We ran r²SCAN on an O vacancy with added 2 H near the interface of monoclinic HfO2(001) on amorphous SiO2 (5.9 Å into the monoclinic HfO2 from interface 1) (remark: one site in one model; its depth differs with its charge; not checked against measurements) and found that its binding energy (positive if bound) relative to 2 separate atoms of interstitial H 4.7 Å into the monoclinic HfO2 (Fermi level at mid-gap of monoclinic HfO2) is 2.41 eV and its binding energy (positive if bound) relative to 2 separate atoms of interstitial H 4.7 Å into the monoclinic HfO2 (Fermi level at the CBM of monoclinic HfO2) is 1.26 eV.